PdLiH (space group P6̄m2)
functional: DFT (r2SCAN)
logarithmic mean energy of the phonons that couple in r2SCAN: 15.8 meV
London penetration depth without defects in r2SCAN: 43 nm
coherence length without defects in r2SCAN: 1968 nm
product of λ and the phonons' mean square energy in r2SCAN: 1037 meV²

CaSiH (space group R3̄m)
functional: DFT (r2SCAN)
logarithmic mean energy of the phonons that couple in r2SCAN: 47.2 meV
product of λ and the phonons' mean square energy in r2SCAN: 1281 meV²

In₃Mg₆ScB₈ (space group P6̄m2)
functional: DFT (r2SCAN)
logarithmic mean energy of the phonons that couple in r2SCAN: 25.2 meV
London penetration depth without defects in r2SCAN: 41 nm
coherence length without defects in r2SCAN: 531 nm
spread of the superconducting gap over the Fermi surface in r2SCAN: 597 %
product of λ and the phonons' mean square energy in r2SCAN: 1125 meV²

SnLiSe₂ (space group I4₁/amd)
functional: DFT (r2SCAN)
logarithmic mean energy of the phonons that couple in r2SCAN: 11.2 meV
London penetration depth without defects in r2SCAN: 59 nm
coherence length without defects in r2SCAN: 197 nm
spread of the superconducting gap over the Fermi surface in r2SCAN: 52 %
product of λ and the phonons' mean square energy in r2SCAN: 116 meV²

PbPt₄Sb₇ (space group R3)
functional: DFT (r2SCAN)
logarithmic mean energy of the phonons that couple in r2SCAN: 11.9 meV
product of λ and the phonons' mean square energy: 69 meV²

Cu₂LaNaSb₂ (space group P6̄m2)
functional: DFT (r2SCAN)
logarithmic mean energy of the phonons that couple in r2SCAN: 10.5 meV
product of λ and the phonons' mean square energy in r2SCAN: 29 meV²

Li2AlB2 (space group R-3m)
functional: DFT (r2SCAN)
logarithmic mean energy of the phonons that couple in r2SCAN: 27.7 meV
London penetration depth without defects in r2SCAN: 35 nm
coherence length without defects in r2SCAN: 74 nm
spread of the superconducting gap over the Fermi surface in r2SCAN: 219 %
product of λ and the phonons' mean square energy in r2SCAN: 1760 meV²

HfAs (space group Fm3̄m)
functional: DFT (r2SCAN)
logarithmic mean energy of the phonons that couple in r2SCAN: 7.9 meV
London penetration depth without defects: 44 nm
coherence length without defects in r2SCAN: 71 nm
spread of the superconducting gap over the Fermi surface in r2SCAN: 60 %
product of λ and the phonons' mean square energy in r2SCAN: 130 meV²

Li3In (space group Fm-3m)
functional: DFT (r2SCAN)
logarithmic mean energy of the phonons that couple in r2SCAN: 12.0 meV
London penetration depth without defects in r2SCAN: 36 nm
coherence length without defects in r2SCAN: 630 nm
spread of the superconducting gap over the Fermi surface in r2SCAN: 25 %
product of λ and the phonons' mean square energy in r2SCAN: 258 meV²
thermodynamic critical field at 0 K: 11 mT

SnAu₂Li (space group Pmmn)
functional: DFT (r2SCAN)
logarithmic mean energy of the phonons that couple in r2SCAN: 7.4 meV
London penetration depth without defects in r2SCAN: 40 nm
coherence length without defects in r2SCAN: 1381 nm
product of λ and the phonons' mean square energy in r2SCAN: 72 meV²

CdCuRa₂ (space group R3m)
functional: DFT (r2SCAN)
logarithmic mean energy of the phonons that couple in r2SCAN: 5.7 meV
product of λ and the phonons' mean square energy in r2SCAN: 19 meV²

CuPtMg₂ (space group Fm3̄m)
functional: DFT (r2SCAN)
logarithmic mean energy of the phonons that couple in r2SCAN: 9.9 meV
product of λ and the phonons' mean square energy in r2SCAN: 80 meV²

AlTc₂Si₂ (space group I4/mmm)
functional: DFT (r2SCAN)
logarithmic mean energy of the phonons that couple in r2SCAN: 24.6 meV
London penetration depth without defects in r2SCAN: 64 nm
coherence length without defects in r2SCAN: 38 nm
spread of the superconducting gap over the Fermi surface in r2SCAN: 72 %
product of λ and the phonons' mean square energy in r2SCAN: 539 meV²

rock-salt TbS
functional: DFT (r2SCAN)
logarithmic mean energy of the phonons that couple in r2SCAN: 11.9 meV
London penetration depth without defects in r2SCAN: 36 nm
coherence length without defects in r2SCAN: 234 nm
spread of the superconducting gap over the Fermi surface in r2SCAN: 60 %
product of λ and the phonons' mean square energy in r2SCAN: 193 meV²

Hf3W2ReGe3 (space group Amm2)
functional: DFT (r2SCAN)
logarithmic mean energy of the phonons that couple in r2SCAN: 12.7 meV
London penetration depth without defects in r2SCAN: 108 nm
coherence length without defects: 14 nm
spread of the superconducting gap over the Fermi surface in r2SCAN: 61 %
product of λ and the phonons' mean square energy in r2SCAN: 226 meV²

Al₃Zr₂ (space group Fdd2)
functional: DFT (r2SCAN)
logarithmic mean energy of the phonons that couple in r2SCAN: 19.4 meV
product of λ and the phonons' mean square energy in r2SCAN: 187 meV²

MoScB₄ (space group Immm)
functional: DFT (r2SCAN)
logarithmic mean energy of the phonons that couple in r2SCAN: 32.7 meV
London penetration depth without defects in r2SCAN: 42 nm
coherence length without defects in r2SCAN: 368 nm
spread of the superconducting gap over the Fermi surface in r2SCAN: 109 %
product of λ and the phonons' mean square energy in r2SCAN: 1048 meV²

PdRh₃Sr₂ (space group R3̄m)
functional: DFT (r2SCAN)
logarithmic mean energy of the phonons that couple in r2SCAN: 12.5 meV
London penetration depth without defects in r2SCAN: 58 nm
coherence length without defects in r2SCAN: 288 nm
spread of the superconducting gap over the Fermi surface in r2SCAN: 163 %
product of λ and the phonons' mean square energy in r2SCAN: 96 meV²

ScYS₂ (space group P6₃/mmc)
functional: DFT (r2SCAN)
logarithmic mean energy of the phonons that couple in r2SCAN: 18.4 meV
London penetration depth without defects in r2SCAN: 78 nm
coherence length without defects in r2SCAN: 271 nm
spread of the superconducting gap over the Fermi surface in r2SCAN: 64 %
product of λ and the phonons' mean square energy in r2SCAN: 243 meV²

Y₄B₅C₄ (space group Immm)
functional: DFT (r2SCAN)
logarithmic mean energy of the phonons that couple in r2SCAN: 34.8 meV
London penetration depth without defects in r2SCAN: 72 nm
coherence length without defects in r2SCAN: 54 nm
spread of the superconducting gap over the Fermi surface in r2SCAN: 55 %
product of λ and the phonons' mean square energy in r2SCAN: 1651 meV²

fluorite-type Ga₂Au
functional: DFT (r2SCAN)
logarithmic mean energy of the phonons that couple in r2SCAN: 8.8 meV
London penetration depth without defects in r2SCAN: 32 nm
coherence length without defects in r2SCAN: 952 nm
spread of the superconducting gap over the Fermi surface in r2SCAN: 34 %
product of λ and the phonons' mean square energy: 96 meV²

CdAg₃Mg₂La₃ (space group Amm2)
functional: DFT (r2SCAN)
logarithmic mean energy of the phonons that couple in r2SCAN: 8.5 meV
London penetration depth without defects in r2SCAN: 79 nm
coherence length without defects in r2SCAN: 106 nm
spread of the superconducting gap over the Fermi surface in r2SCAN: 21 %
product of λ and the phonons' mean square energy in r2SCAN: 82 meV²
thermodynamic critical field at 0 K: 30 mT

rock-salt SnP
functional: DFT (r2SCAN)
logarithmic mean energy of the phonons that couple in r2SCAN: 19.7 meV
London penetration depth without defects in r2SCAN: 28 nm
coherence length without defects in r2SCAN: 504 nm
spread of the superconducting gap over the Fermi surface in r2SCAN: 39 %
product of λ and the phonons' mean square energy in r2SCAN: 270 meV²

PdLi₂Ge (space group F4̄3m)
functional: DFT (r2SCAN)
logarithmic mean energy of the phonons that couple in r2SCAN: 14.5 meV
London penetration depth without defects in r2SCAN: 32 nm
coherence length without defects in r2SCAN: 815 nm
spread of the superconducting gap over the Fermi surface in r2SCAN: 24 %
product of λ and the phonons' mean square energy in r2SCAN: 228 meV²